- CdCl2 (R-3m), sheet, 1 layer: rev-vdW-DF2 (remark: doubtful) harmonic mean of the directional hole effective masses 1.085 m0
- BiSbSeSTe (Cm): PBE+D3(BJ) harmonic mean of the directional hole effective masses 0.272 m0, mixing energy relative to BiSbSe2Te and BiSbS2Te in the R3m structure 3.646 meV/atom